First-principles data

Calculations on the band of the O-H stretch of weakly hydrogen-bonded OH bonded to Si (the lower in wavenumber of 2 such; 2 modes per cell) at the reacting site before the step O-H* + SiMe2(NMe2)2 → O-SiMe(NMe2)2* + CH4 on OH-terminated α-cristobalite SiO2(101) with 4.9 single Si-OH groups per nm² (1.6 nm² supercell) with rev-vdW-DF2 (remark: not checked against measurements) yield an infrared intensity per cell for polarization perpendicular to the surface of 33 km/mol. With PBEsol on r2SCAN+rVV10 geometries, we obtain for the Pt(111)/wz-AlN(0001)/Pt(111) heterostructure under short-circuit conditions (8 cation planes thick, fcc Pt strained to fit the film, abrupt single-domain model, with 2/3 N added for each outermost cation at its top interface, polarized away from the top interface) (remark: not checked against measurements; an electrode reconstructed) an out-of-plane E-field in the film (negative if depolarizing) of -1.8 MV/cm. Calculations on the gas-phase oxidative addition Rh(acac)(cod) + CH3CH2I → Rh(C2H5)(acac)(cod)I (acac: acetylacetonate, cod: 1,5-cyclooctadiene) with ωB97X-D3(BJ) yield a C···I separation in the product after cleavage of this bond of 3.20 Å, a Mayer bond order of the broken C-I bond in the product of 0.00, a product Rh-C bond length (bond formed by the reaction) of 2.04 Å, a product Mayer bond order for the newly created Rh–C bond of 0.98, a product Rh-I bond length (bond formed by the reaction) of 2.63 Å and a product Mayer bond order for the newly created Rh–I bond of 0.98. With HSE06-D3(BJ)//r2SCAN+rVV10, we obtain for the reaction O-H* + InMe3 → O-InMe2* + CH4 (first ligand exchange) on Si(111), with one OH on each top Si atom (1.15 nm² surface cell) (remark: its k-points omit Γ, so the gap may be too wide) a calculated gap between the highest occupied and lowest unoccupied levels of the unreacted thin slab (surface states included) of 1.74 eV, a top of the slab's occupied states referenced to vacuum before the step of -4.91 eV, a vacuum-referenced LUMO level of the slab prior to the reaction of -3.17 eV, a calculated HOMO–LUMO gap of the thin slab at the TS (including surface states) of 1.73 eV, a calculated band gap of the thin slab after the reaction step (surface states included, any gas-phase product removed) of 1.72 eV and an ε_HOMO of the product slab relative to the vacuum level after removal of any volatile product of -4.82 eV. With rev-vdW-DF2, we obtain for Sc in place of one Co atom in the top plane of the ferromagnetic Co(0001) surface (remark: this method missed its lab check on pure metals) a formation energy of substitutional Sc on the Co site, referenced to solid Sc and ferromagnetic solid Co of -1.23 eV and an E_segr from a like site at 4.0 Å depth to this site (negative if exothermic) of -1.33 eV. With PBEsol ΔSCF on HSE06 geometries, we obtain for an O atom (bonded to 2 Zr at 2.06 to 2.22 Å and 2 Hf at 2.11 to 2.38 Å; 2.7 Å from the defect's centre; 2.9 Å into the orthorhombic Hf0.5Zr0.5O2 from the interface) at an O vacancy (charge +2; 4.5 Å into the orthorhombic Hf0.5Zr0.5O2 from the interface) in a stack of orthorhombic Hf0.5Zr0.5O2(100) on amorphous SiO2 (remark: atoms' shifts narrowly missed their lab check; one small model of the interface; the alloy is an ordered stand-in) an O 1s core-level shift from the average line within undefected orthorhombic-phase Hf0.5Zr0.5O2 of 0.62 eV, an initial-state contribution to the O 1s core-level shift, referenced to the mean line in defect-free orthorhombic Hf0.5Zr0.5O2 of 0.55 eV and a final-state (screening) component of the O 1s binding-energy shift with respect to the mean peak position inside the orthorhombic Hf0.5Zr0.5O2 without the defect of 0.07 eV. Calculations on a freestanding (001)-oriented Hf0.5Zr0.5O2 thin film 6 cation layers thick, cut from the ferroelectric orthorhombic Pca2_1 phase (polar axis along c, alternating Hf/Zr layers, substitution of 2 F for one O, 1 per face per 26 Å² cell, face polarity labels taken from the as-cut slab) with r2SCAN+rVV10 (remark: not checked against measurements; the film left that phase as it relaxed, and what it became depends on the search) yield an area-normalized excess energy ΔE/2A (average of both faces, relative to the crystal and free HF and H2O at 0 K) of 0.031 J m⁻², a total energy referenced to the monoclinic (P21/c) bulk crystal and isolated HF and H2O at T = 0 K of 48.0 meV per cation and a vacuum level offset ΔE_vac (positive polar face minus negative polar face) of 0.00 eV. With r2SCAN ΔSCF on r2SCAN+rVV10 geometries, we obtain for a surface Si atom (bonded to H and 2 N, and to O of the adsorbate; 0.1 Å below the adsorbate-free surface's top heavy atom) beside reacted O3 (split into OH (with H from the slab, on Si), O (on Si) and O (on N)) on β-Si3N4(0001) with 6.0 Si-H and 6.0 NH per nm² (coverage 0.67 × 10¹⁴ cm⁻²) (remark: its lab check passed, but had no case like this; other products may be lower) a Si 2p3/2 core-level binding energy (CLBE, from the surface's pre-adsorption vacuum level, aligned to one measured peak) of 104.65 eV, a XPS chemical shift of Si 2p3/2 from the substrate component of -0.97 eV, an initial-state Si 2p3/2 chemical shift referenced to the substrate signal of -1.08 eV and a Si 2p3/2 final-state shift vs. the substrate line of 0.11 eV. With r2SCAN ΔSCF on r2SCAN+rVV10 geometries, we obtain for a Si atom (bonded to 2 N and 2 C) of intact adsorbed SiMe2(NMe2)2 on bare GaAs(110) (coverage 0.74 per nm²) (remark: not checked against measurements) a ΔEb(Si 2p3/2) vs. gas-phase (CH3)2Si[N(CH3)2]2 (Si bonded to 2 N and 2 C) of 0.51 eV, an initial-state part of the Si 2p3/2 shift (relative to Si bonded to 2 N and 2 C in gaseous SiMe2(NMe2)2) of 1.78 eV and a final-state (screening) part of the Si 2p3/2 shift (relative to Si bonded to 2 N and 2 C in gaseous SiMe2(NMe2)2) of -1.27 eV. Calculations on interstitial Mn in Zn4SeS3 in P-43m (an ordered alloy) with DD-RSH-CAM (remark: a lower state may be missing; this method missed its lab check on levels) yield an emission FWHM at 300 K for hole capture in charge state +1 of 0.60 eV. With r2SCAN+rVV10, we obtain for the (010) surface of θ (C2/m) Al2O3 (Δμ_H2O = -1.0 eV (vs. the gas-phase H2O molecule, 0 K), most stable termination identified) (remark: this method missed its lab check) a surface energy of 1.14 J m⁻². With harmonic transition-state theory on RPBE//rev-vdW-DF2, we obtain for the reaction Pt(CH3)2(CO)2* → Pt(CH3)2(CO)* + CO* on Si-terminated PtSi(011) (axes b < a < c) precovered with 5.7 Cl per nm² (1.58 nm² surface supercell) (remark: may be too fast, as any rise to the separated fragments isn't counted) a log10 of the unblocked reaction probability per gas-surface encounter at 300 °C (no blocking by the layer) of -20.4. With r2SCAN meta-GGA, we obtain for polar orthorhombic (Pca21) ZrO2 with Sc on 6.25% of the cation sites and Cl on 3.12% of the anion sites (stress-free, one quasi-random Zr30Sc2O62Cl2 cell, single domain, axis 1 the long one and 3 along the polarization as counted from fluorite) (remark: not checked against measurements) an elastic stiffness constant C11 of 329 GPa, an elastic stiffness constant C22 of 359 GPa, an elastic stiffness constant C33 of 346 GPa, an elastic stiffness constant C23 of 112 GPa, an elastic stiffness constant C13 of 85 GPa and an elastic stiffness constant C12 of 125 GPa. Calculations on Cd on Ga's site next to F on N's site in wurtzite GaN in P63mc (charge 0, spin 1/2, about C1 symmetry, nucleus: Ga with 4 N at 1.93 to 1.96 Å, 3.12 Å from the atom with the most spin) with DD-PBE0 on HSE06 geometries (remark: this charge is never the stable one) yield a ⁶⁹Ga quadrupolar coupling constant CQ of 3.00 MHz and a net unpaired spin inside the atomic Voronoi polyhedron of 0.011 electrons. Calculations on a silver dopant on a zinc site in ZnO (-1 charge state, 1 × 10²⁰ defects per cm³, excluding phonon scattering by free carriers) with r2SCAN + T-matrix and Boltzmann transport (remark: this method missed its lab check on dopants that give free carriers; the defect's scattering is probably a little low; the longest shear waves are probably too slow; rough, as an atom is too loosely held to be harmonic) yield an average inverse phonon lifetime due to defects at 0.5 THz of 0.18 ns⁻¹ and an average inverse phonon lifetime due to defects at 1 THz of 13 ns⁻¹. Calculations on cyclo[CCH2CH2CHCHCH2CH2CH]_ads → cyclo[CCCH2CH2CHCHCH2CH2]_ads + H_ads at the iridium (100) surface with r2SCAN+rVV10//rev-vdW-DF2 (remark: not checked against measurements) yield a surface reaction energy ΔE, each adsorbate in its own cell of -0.87 eV. With harmonic transition-state theory on RPBE//rev-vdW-DF2, we obtain for the reaction NiCp2* → Ni(cyclo[CCHCHCHCH])(Cp)* + H* on Ni/Si-terminated NiSi(111) precovered with 2.6 N(CH3)2 per nm² (1.54 nm² cell) (remark: any barrier to entering the layer is left out; may be too fast, as any rise to the separated fragments isn't counted) a log10 of the unblocked reaction probability per gas-surface encounter at 300 °C (no blocking by the layer) of -17.9. With r2SCAN on HSE06 geometries, we obtain for Al on Si's site next to Ti on Hf's site in HfSiO4 in I41/amd (charge +1, spin 1, about C1 symmetry, nucleus: Ti with 8 O at 1.94 to 2.35 Å, part of the defect, 4.49 Å from the atom with the most spin) (remark: transition-metal guests' couplings missed their lab check; much of the isotropic part may be the PAW potential's error; the orbital term is left out, and may be large; in a test radical the isotropic part was over 25% off the all-electron value) a ⁴⁷Ti Fermi contact term a_iso of 2.78 MHz. Calculations on the etch step SF4(g) → F (on 1 Cu) + SF3 (on 1 O), with the surface's Cu-Cu, Cu-Cu, Cu-Cu, Cu-Cu and Cu-Cu formed, and Cu-Cu, Cu-Cu, Cu-Cu, Cu-Cu and Cu-Cu parted (SF4 breaking its S-F bond) on clean Cu2O(111) surface (1.24 nm² supercell) with HSE06-D3(BJ)//r2SCAN+rVV10 (remark: not checked against measurements; the reference surface relaxed to a lower form; the surface is metastable, as it has a lower form) yield a binding energy of the reactant to the surface (negative if bound) of -0.66 eV and a product energy minus the sum of the isolated reactant energies of -0.90 eV. Calculations on cubic diamond (Fd-3m) with 0.781% substitution of C by Sb (dopant density 1.4×10²¹ cm⁻³) (periodically doped with neutral impurities, r2SCAN cell parameters from before doping, excluding SOC) with HSE06 on r2SCAN geometries (remark: this method missed its lab check) yield a calculated shift in bandgap energy from the undoped to the doped crystal (host-like band edges) of -0.228 eV. With rev-vdW-DF2, we obtain for a bilayer of ZrSSe (Se-Zr-S from the bottom) on GaSe in AbbA BcA stacking (sites lettered from the bottom, anions in capitals, strained to a common lattice) (remark: not checked against measurements) a VB edge position relative to E_vac on the upper side of -5.923 eV and a conduction band minimum relative to the top vacuum level of -5.308 eV. With LC-ωPBE-D3(BJ)/SMD//B3LYP-D4 with no outer waters, we obtain for the aqueous conversion of [Sr(C4H5O6)(H2O)7]⁺ (dodecahedral, singlet, ligand bound by 1 carboxyl O, protonated at alcohol O ×2 and carboxyl O) to [Sr(C4H5O6)(H2O)6]⁺ (capped square antiprismatic, singlet, ligand bound by 2 alcohol OH and 1 carboxyl O, protonated at carboxyl O and coordinated alcohol O ×2) (balanced by liquid water; ligand, in any protonation state: L-tartrate) (remark: not checked against measurements) a standard Gibbs energy change (ΔG°, 25 °C) of 6.8 kJ mol⁻¹. With HSE06 hybrid DFT, we obtain for the scandium–boron complex (Sc_Si–B_C) in 4H-SiC (4H polytype, charge -1, spin 1/2, on the hexagonal site of C and the quasi-cubic site of Si, about Cs symmetry, nucleus: C with 4 Si at 1.87 to 1.89 Å, 2.97 Å from the atom with the most spin, mean of 2 alike) a carbon-13 contact hyperfine coupling of 7.39 MHz, a ¹³C anisotropic hyperfine parameter b (A∥ = a + 2b) of 1.80 MHz, a net unpaired spin inside the atomic Voronoi polyhedron of 0.014 electrons, a Ns↑ − Ns↓ in the atom's PAW sphere of 0.001 electrons and a spin-up minus spin-down p occupation in the atom's PAW sphere of 0.007 electrons. With rev-vdW-DF2 on r2SCAN+rVV10 geometries, we obtain for one F atom on free-standing graphene with a trivacancy (remark: r2SCAN+rVV10 missed the one such barrier measured; only between two bound sites, not for getting free; leaving the opening costs more; partly strain, at r2SCAN+rVV10's lattice constant) a permeation barrier across the sheet relative to the landing site of 0.18 eV. With r2SCAN+rVV10, we obtain for the reaction Si-O + HCl → Si-Cl + H-O of one molecule with one Si-O bond in glassy La2Si2O7 (lowest value found among bonds of this type) (remark: this method missed its lab check on reaction energies; a learned potential made the glass; the search is unsure in glasses with a metal; includes a lasting rearrangement of the glass) a reaction energy ΔE referenced to the isolated molecule and the bare glass, negative if favorable of -0.06 eV. With rev-vdW-DF2, we obtain for Pb/β-Mo2N(001) (single adatom, clean surface) (remark: the same calculation in r2SCAN+rVV10 missed its lab check on metal adatoms) an adatom adsorption energy, E_ads = E(slab+atom) − E(slab) − E(atom) of -3.897 eV. Calculations on a technetium dopant on a gallium site in InGaZnO4 in P2/m (Ga and Zn ordered in rows, charge 0, spin 2, about Cs symmetry, nucleus: In with 6 O at 2.14 to 2.22 Å, 3.64 Å from the atom with the most spin, mean of 2 alike) with r2SCAN on HSE06 geometries (remark: the isotropic part lacks core polarization) yield a Fermi contact hyperfine parameter a of ¹¹⁵In of 26.6 MHz and an anisotropic ¹¹⁵In hyperfine interaction constant b (A∥ = a + 2b) of 1.07 MHz. With rev-vdW-DF2, we obtain for the reaction Ru(dmpd)2* → Ru(CH3C(CH)CHC(CH2)CH3)(dmpd)* + H* on Ru(10-15) precovered with 5.9 O per nm² (1.69 nm² cell, dmpd: 2,4-dimethylpentadienyl) (remark: this method missed its lab check on clean surfaces' barriers; the layer rearranges into a higher form than its reference, and a lower one may exist; the search may have missed a lower arrangement of the layer) an activation energy from the adsorbed reactant of 0.44 eV and a saddle-point energy with respect to the gaseous reactant of -2.31 eV. Calculations on an N dangling bond (two Si back-bonds) with S at the N site, near the polar-face Si3N4/GaN interface (interface 1 between GaN (Ga face, (0001)) and amorphous Si3N4, 5.4 Å into the Si3N4) with TASK (remark: one site in one model; one charge is only metastable; the glass itself may hold the carrier; the same calculation in HSE06 missed its lab check) yield an energy of the +1/0 transition level relative to the valence-band edge of GaN of 0.24 eV. With RPBE, we obtain for bcc Mo Σ5 (210)[001] symmetrical tilt grain boundary with Pt impurity (1 solute atom per 0.89 nm²) (remark: the same calculation in r2SCAN missed its lab check) an impurity segregation energy from substitutional solution in bulk molybdenum, energetically most favourable site (negative if bound) of -1.12 eV. Calculations on an ordered monolayer of the alkyne C14H26 (R-C≡CH → RCC* + ½ H2, R = dodecyl) on adsorbate-free Ni(111) surface (5.5 molecules/nm², 2 per cell) with r2SCAN+rVV10 on rev-vdW-DF2 geometries (remark: not checked against measurements; uncertain by about 0.2 μB) yield a spin moment change Δms of the FM slab on coating of -1.1 μB per molecule. With harmonic transition-state theory on RPBE//rev-vdW-DF2, we obtain for the reaction Hf(NH2)CpCl3* → Hf(HCl)Cp(NH)Cl2* on Hf/N-terminated HfN(100) (remark: the path's real top is probably higher; probably too high; only an estimate, as no saddle converged) a lg(k_fwd/s⁻¹) at 200 °C of -11.5, a lg(k_fwd/s⁻¹) at 300 °C of -6.9 and a lg(k_fwd/s⁻¹) at 400 °C of -3.7.